Computed values

r2SCAN+rVV10 gives Ca5SnBr12 in C2/m, No. 12 an electron effective mass m* (in-plane) of 1.2 m0, an electron DOS mass mde of 1.7 m0, a 300 K effective density of conduction-band states NC of 5.5e+19 per cm³, an energy distance from the lowest conduction band to the next of 0.51 eV, a mh of 5.1 m0 and an in-plane hole mass of 4.0 m0.
r2SCAN meta-GGA predicts that Sr2BiAlO6 in P21/c has a Bi 6s PDOS per atom integrated over occupied states of 0.9, a bismuth 6s band centre (filled states only, valence band top at zero) of -9.04 eV, a Bi 6p PDOS per atom integrated over occupied states of 1.1, a bismuth 6p band centre (filled states only, valence band top at zero) of -4.32 eV, an Al 3p PDOS per atom integrated over occupied states of 0.7 and an aluminum 3p band centre (filled states only, valence band top at zero) of -3.58 eV.
r2SCAN meta-GGA gives TaRhGa2 in P4/mmm, No. 123 a Re(ε) at 633 nm of -1.6 and an imaginary dielectric function ε2(633 nm) of 22.
r2SCAN meta-GGA gives potassium dimolybdate (K2Mo2O7) in C2/m, No. 12 an enthalpy of formation of -2.22 eV per atom.
r2SCAN meta-GGA predicts that Ca4AgBi in C2/c has a volume per atom of 33.8 Å3/atom.
r2SCAN meta-GGA gives BiTiNbO6 in P-31c, No. 163 a principal EFG component Vzz at the Bi site of -6.65 ×10²¹ V/m², a quadrupole asymmetry parameter for bismuth of 0.00, an unsigned quadrupole coupling constant (QCC) of Bi of 67.9 MHz, a position of the highest-frequency peak in the bismuth NQR spectrum of 11.3 MHz, a principal EFG component Vzz at the Ti site of 0.38 ×10²¹ V/m² and a quadrupole asymmetry parameter for titanium of 0.00.
r2SCAN+rVV10 predicts that RbYbFeSe3 in Cmcm, No. 63 has a magnitude of ms(Yb) with SOC of 0.25 μB and a magnitude of ms(Fe) with SOC of 3.38 μB.
r2SCAN meta-GGA gives potassium lutetium sulfide (KLuS2) in R-3m, No. 166 a mean Bader charge on potassium atoms of 0.81 e, a mean Bader charge on lutetium atoms of 2.00 e and a mean Bader charge on sulfur atoms of -1.41 e.
r2SCAN meta-GGA predicts that Fe2PdPt in P4/mmm, No. 123 has a modulus of rigidity of 81.0 GPa, an elastic modulus (E) of 214 GPa, a ν of 0.32, a calculated density of 12.4 g/cm³, a modulus of hydrostatic compression of 199 GPa and a universal anisotropy of 0.90.
r2SCAN meta-GGA gives phase II anhydrous sodium sulfate a mean Bader charge on sodium atoms of 0.90 e, a mean Bader charge on sulfur atoms of 4.07 e and a mean Bader charge on oxygen atoms of -1.47 e.
r2SCAN+rVV10 gives Au2PuBr6 in C2/c a 5d-projected local density of states at the Fermi level per eV per gold atom of 0.47, a 6d-projected local density of states at the Fermi level per eV per plutonium atom of 0.037, a 5f-projected local density of states at the Fermi level per eV per plutonium atom of 2.62 and a 4p-projected local density of states at the Fermi level per eV per bromine atom of 0.15.
r2SCAN meta-GGA predicts that Rh2CuAl4 in P4/mmm has a g(EF) of 0.40 per eV per atom.